Computed values

an O vacancy with added F near the interface of amorphous ZrO2 on amorphous Al2O3, 0.1 Å into the amorphous Al2O3 from interface 1 by HISS (remark: one site in one model; the glass itself may hold the carrier; the same calculation in HSE06 missed its lab check) -> thermodynamic charge-state transition energy (+1/0) measured from the valence band top of amorphous ZrO<sub>2</sub> 5.25 eV
O vacancy near the amorphous ZrO<sub>2</sub>/amorphous SiO<sub>2</sub> interface, site with 1 Si and 2 Zr neighbors in amorphous ZrO<sub>2</sub>, 0.6 Å away from interface 2 by DFT-r2SCAN (remark: one site in one model; the glass itself may hold the carrier; includes a wider rearrangement of the stack; not converged with the cell's size; the same calculation in HSE06 missed its lab check) -> thermodynamic charge-state transition energy (0/-1) measured from the valence band top of amorphous ZrO<sub>2</sub> 3.93 eV